Simulation summary

compound  symmetry  system  theory  remark  result
MgSc2SnSi  Pmc2_1  -  PBEsol  -  volume 20.4 Å³ per atom
Y2ScIn2 (100) surface  P4/mbm  15.6 Å slab  r2SCAN+D3(BJ)  -  surface energy 1.59 J/m²
NbWMo4 (100) surface  Cmm2  4.7 Å slab  rev-vdW-DF2  doubtful: it includes the strain energy of another functional's geometry  surface energy 3.56 J/m²
TiCrN2  P-3m1  Co_{Cr} (site 2 of 2), substituted fraction x = 1/12  MACE-MPA-0 (machine-learned potential)  not the ground state  substitution energy 1.28 eV
RuZnSn4  I4/mcm  neutral Zn_{Ru}, 24-atom simulation cell, with respect to the elemental phases  r²SCAN  -  defect formation energy 3.00 eV
LaFeSn3  I4mm  (100) surface, 7.0 Å film  PBEsol  -  work function 3.99 eV
Ba3MnSb2O6  P-3m1  -  PBEsol  -  lattice constant a 5.785 Å; lattice constant c 6.915 Å; density 6.682 g/cm³; mean distance to the nearest neighbour 2.239 Å; shortest distance between two atoms 2.059 Å
AgCuS6  C2/m  -  LDA  -  density of states within about 0.2 eV of the Fermi level 0.344 states/eV per atom
PdAuAl2  Pmn2_1  -  r²SCAN  doubtful: the cell and its end members may not have kept one structure  energy of mixing from AuAl and PdAl in the Pnma structure -40.12 meV/atom
FeRh2Se4  P-1  Au_{Fe}, substituted fraction x = 1/4  r2SCAN+rVV10  doubtful: the moment doesn't fit the electron count, so bands are partly filled on this k-mesh  calculated gap between filled and empty levels 0.000 eV
Hf7Ti5N16  Pm  -  HSE06  -  density 9.106 g/cm³; mean distance to the nearest neighbour 2.034 Å; lattice constant a 9.528 Å; lattice constant b 3.148 Å; lattice constant c 10.41 Å; β of the conventional cell 90.60 °
MgZr5Zn4  P4/mmm  (101) surface, 9.7 Å film  HSE06  -  density of states within about 0.2 eV of the Fermi level 0.697 states/eV per atom
CoTi2Si2  P4/mbm  -  HSEsol  -  density of states within about 0.2 eV of the Fermi level 0.297 states/eV per atom
Gd2Ir2O7  Fd-3m  neutral O_{i}, 44-atom simulation cell, with respect to the elemental phases  r²SCAN  -  defect formation energy 1.95 eV
ScZrIrAg  F-43m  neutral Zr-on-Ag antisite, 32-atom cell, from the pure elements  optB86b-vdW  doubtful: it includes the strain energy of another functional's geometry  defect formation energy 0.48 eV
HgPtCl6  C2/m  freestanding sheet, number of layers: 3  LDA  -  ionization potential 6.72 eV